{"compound": "MgC2", "space_group": "P42/mnm", "method": "DFT-r2SCAN", "total magnetic moment per atom [Bohr magnetons per atom]": 0.0}
{"compound": "PbCu2SeS2", "space_group": "Cmc21", "method": "DFT-r2SCAN", "total magnetic moment per atom [Bohr magnetons per atom]": 0.0}
{"compound": "HfMoP", "space_group": "#189", "method": "r²SCAN+rVV10", "total magnetic moment per atom [Bohr magnetons per atom]": 0.0}
{"compound": "Ag2GeTeS2", "space_group": "#44", "method": "DFT-r2SCAN", "total magnetic moment per atom [Bohr magnetons per atom]": 0.0}
{"compound": "Zn5In2Te8", "space_group": "#3", "method": "r²SCAN+rVV10", "total magnetic moment per atom [Bohr magnetons per atom]": 0.0}
{"compound": "SrHgO2", "space_group": "#166", "method": "DFT-r2SCAN", "total magnetic moment per atom [Bohr magnetons per atom]": 0.0}
{"compound": "YCo3B2", "space_group": "#191", "method": "DFT-r2SCAN", "total magnetic moment per atom [Bohr magnetons per atom]": 0.0}
{"compound": "GeIrO4", "space_group": "#65", "method": "DFT-r2SCAN", "remark": "the magnetic order is undecided", "total magnetic moment per atom [Bohr magnetons per atom]": 0.0}
{"compound": "Zr5In3Ga", "space_group": "#193", "method": "DFT-r2SCAN", "total magnetic moment per atom [Bohr magnetons per atom]": 0.0}
{"compound": "LiNi2O4", "space_group": "#74", "method": "r²SCAN+U", "total magnetic moment per atom [Bohr magnetons per atom]": 0.1}
{"compound": "InVO3", "space_group": "#62", "method": "r²SCAN+U", "remark": "the magnetic order is undecided", "total magnetic moment per atom [Bohr magnetons per atom]": 0.0}
{"compound": "ordered In1.5Al0.5F3", "space_group": "#71", "method": "DFT-r2SCAN", "total magnetic moment per atom [Bohr magnetons per atom]": 0.0}